Calculated properties

Hf6ZrN7 (C2/m, #12), N-site Cl (site 1 of 4), with 14.3% chlorine by r²SCAN -> lattice constant a 11.09 Å, lattice constant b 3.183 Å, lattice constant c 9.934 Å, mean distance from the doped site to its 6 nearest neighbours 2.625 Å, change in volume per atom 7.872 %